Simulation summary

When a random distribution of Sn on the Ta sublattice of tantalum (Im$\bar{3}$m) (defect-to-lattice-site ratio 3.0:100) is calculated with DFT-PBEsol, the shortest Sn–Sn distance is 3.10 Å, the smallest separation between any tin atom and its nearest tantalum neighbour is 2.85 Å and the shortest Ta–Ta distance is 2.72 Å.